Simulation summary

When a neutral O interstitial in theta-aluminum(III) oxide (30-atom cell, O-rich) is calculated with r²SCAN, the defect formation energy is 2.37 eV.

We ran GGA-PBE on a neutral Sn vacancy in a sheet of SnGeSe$_{4}$ (36-atom cell, from the pure elements) and found that its defect formation energy is 3.53 eV.

We ran GGA-PBE on a neutral Hf vacancy in rock-salt HfN [Fm-3m] (32-atom cell, N-rich) (remark: doubtful: it includes the strain energy of another functional's geometry) and found that its defect formation energy is -1.68 eV.

When a neutral Ti vacancy (next to 6 N) in Ti4CN3 [Pm-3m] (32-atom cell, from the pure elements) is calculated with MACE-MPA-0 (machine-learned potential), the defect formation energy is 4.08 eV.

We ran GGA-PBE on a neutral Te vacancy (site 6 of 6) in a sheet of ScInSb$_{2}$Te$_{6}$ (20-atom cell, from the pure elements) (remark: doubtful: it includes the strain energy of another functional's geometry) and found that its defect formation energy is 1.10 eV.

When a neutral N vacancy (site 2 of 6) in In$_{3}$GaAl$_{2}$N$_{6}$ [P3m1] (36-atom cell, from the pure elements) is calculated with GGA-PBEsol, the defect formation energy is 3.76 eV.

When a neutral Mo vacancy in a sheet of WMoSe$_{4}$ (36-atom cell, from the pure elements) is calculated with GGA-PBEsol, the defect formation energy is 6.09 eV.

We ran r2SCAN+rVV10 on neutral O in an interstitial position in GeSe$_{2}$ (germanium(IV) selenide) [P$\bar{3}$m1] (27-atom cell, Se-rich) (remark: doubtful: it includes the strain energy of another functional's geometry) and found that its defect formation energy is -0.86 eV.

We ran GGA-PBEsol on a neutral O vacancy (site 4 of 6) in HfZr$_{3}$O$_{8}$ [Amm2] (24-atom cell, from the pure elements) (remark: doubtful) and found that its defect formation energy is 6.26 eV.

When a neutral Mg vacancy (site 3 of 3) in Mg$_{5}$ZnO$_{6}$ [C2/m] (24-atom cell, from the pure elements) is calculated with MACE-MPA-0 (machine-learned potential), the defect formation energy is 7.10 eV.

We ran DFT-LDA on neutral Si on the Ge site (next to 1 Ir, 5 Ni and 2 Si) in IrNi$_{7}$Ge$_{2}$Si$_{6}$ [Pm] (32-atom cell, from the pure elements) (remark: doubtful: it includes the strain energy of another functional's geometry) and found that its defect formation energy is -0.48 eV.

When a neutral Mg vacancy in MgZn$_{3}$O$_{4}$ [Pmm2] (under -1% of biaxial strain in the (001) plane, 32-atom cell, from the pure elements) is calculated with GGA-PBEsol, the defect formation energy is 8.09 eV.

We ran GGA-PBE on neutral N in an interstitial position in Cd$_{2}$Al$_{3}$CrS$_{8}$ [R$\bar{3}$m] (28-atom cell, from the pure elements) and found that its defect formation energy is 2.45 eV.

We ran GGA-PBE on a neutral V vacancy in V [Im-3m] (32-atom cell, from the pure elements) (remark: doubtful: it includes the strain energy of another functional's geometry) and found that its defect formation energy is 2.22 eV. As measured, V (bcc, Im-3m) has a vacancy formation energy of 2.1 eV.

When a neutral S vacancy (next to 1 Pt and 2 Sn) in SnPtS$_{4}$ [P2/m] (24-atom cell, from the pure elements) is calculated with PBE+D3(BJ), the defect formation energy is 1.86 eV.

When a neutral S vacancy (site 4 of 4) in InGa$_{3}$S$_{4}$ [P3m1] (32-atom cell, from the pure elements) is calculated with rev-vdW-DF2, the defect formation energy is 3.10 eV.

We ran WC on a neutral Zr vacancy in HfZrO$_{4}$ (hafnium zirconate) [P$\bar{4}$m2] (24-atom cell, from the pure elements) (remark: doubtful: it includes the strain energy of another functional's geometry) and found that its defect formation energy is 16.68 eV.

When a neutral La vacancy in LaScIr$_{4}$ [F$\bar{4}$3m] (24-atom cell, from the pure elements) is calculated with PET-OMAD-S (machine-learned potential), the defect formation energy is 3.12 eV.

We ran TPSS on a neutral O vacancy (site 13 of 14) in SiO2 [Cm] (36-atom cell, O-rich) (remark: doubtful: it includes the strain energy of another functional's geometry) and found that its defect formation energy is 5.49 eV.

When a neutral H vacancy in B1 rubidium hydride (32-atom cell, H-rich) is calculated with PET-OMat-S (machine-learned potential), the defect formation energy is 0.88 eV.

When a neutral Ga vacancy in Ga$_{2}$AlPAs$_{2}$ [I$\bar{4}$m2] (under +2% of biaxial strain in the (001) plane (on the ordered crystal's own axes), 30-atom cell, from the pure elements) is calculated with PET-OMat-S (machine-learned potential), the defect formation energy is 3.80 eV.

We ran PET-OMat-S (machine-learned potential) on a neutral In vacancy in zinc-blende indium monophosphide (32-atom cell, P-rich) and found that its defect formation energy is 3.69 eV.

We ran PET-OMat-S (machine-learned potential) on neutral Si on the Co site in CoNi$_{2}$Si$_{6}$ [P$\bar{3}$m1] (36-atom cell, from the pure elements) and found that its defect formation energy is 3.85 eV.

We ran GGA-PBEsol on a neutral Ga vacancy (next to 2 As and 2 P) in Ga$_{3}$P$_{2}$As [I$\bar{4}$m2] (30-atom cell, from the pure elements) and found that its defect formation energy is 3.66 eV.

When a neutral Ag interstitial in Ag2Al5 [R-3m] (28-atom cell, Al-rich) is calculated with vdW-DF-cx (remark: doubtful: it includes the strain energy of another functional's geometry), the defect formation energy is 3.45 eV.

We ran GGA-PBE on a neutral Al vacancy in InAlN$_{2}$ [Pmc2$_{1}$] (32-atom cell, from the pure elements) and found that its defect formation energy is 8.88 eV.

We ran SevenNet-0+D3(BJ) (machine-learned potential) on a neutral Ga vacancy (site 1 of 2) in ScGa$_{2}$AlN$_{4}$ [P3m1] (32-atom cell, from the pure elements) and found that its defect formation energy is 7.17 eV.

When a neutral Ta vacancy in TaNbW$_{2}$ [P2/m] (32-atom cell, from the pure elements) is calculated with r²SCAN, the defect formation energy is 3.82 eV.

We ran GGA-PBE on a neutral Mg-on-Li antisite (site 1 of 5) in Li4Mg2SiSn [Cmm2] (32-atom cell, from the pure elements) (remark: doubtful: it includes the strain energy of another functional's geometry) and found that its defect formation energy is 0.92 eV.

We ran PET-OMAD-S (machine-learned potential) on a neutral Si vacancy (site 3 of 3) in Ge$_{5}$Si$_{3}$ [P3m1] (32-atom cell, Ge-rich) and found that its defect formation energy is 2.49 eV.

When a neutral N interstitial in WC-type NbN [P-6m2] (under -0.5% of biaxial strain in the (0001) plane, 36-atom cell, Nb-rich) is calculated with r²SCAN, the defect formation energy is 6.85 eV.

We ran MACE-MPA-0 (machine-learned potential) on a neutral O vacancy (site 1 of 4) in ZrTiO$_{4}$ (zirconium titanate) [P2$_{1}$/m] (24-atom cell, from the pure elements) and found that its defect formation energy is 6.04 eV.